[transition-state theory on rev-vdW-DF2//r2SCAN+rVV10 (no better than guessing on published processes)] bare Ru(0001) versus amorphous SiO2 with 4.1 OH per nm², initial uptake of (1-ethyl-1,4-cyclohexadiene)(ethylbenzene)ruthenium after the inhibitor butylphosphonic acid (100 Pa; a layer with a one-molecule gap in each cell wherever it stays), precursor at 10 Pa (remark: this method missed its lab check on sticking probabilities; first steps on ideal surfaces, not a film's selectivity; one patch of a glass that a learned potential made; the limits are for a further step that takes 1 s or no time; the reference surface relaxed to a lower form; the slab has a lower form; this approach missed its lab check on selectivity; uptake on Ru(0001) may be too low; uptake on SiO2 is rough): lower bound on log10(r_uptake on Ru(0001) / r_uptake on SiO2) at 150 °C = -32.4, lower bound on log10(r_uptake on Ru(0001) / r_uptake on SiO2) at 250 °C = -25.7, log10(uptake rate on Ru(0001) / uptake rate on SiO2) at 150 °C, upper limit = -25.2, log10(uptake rate on Ru(0001) / uptake rate on SiO2) at 250 °C, upper limit = -20.6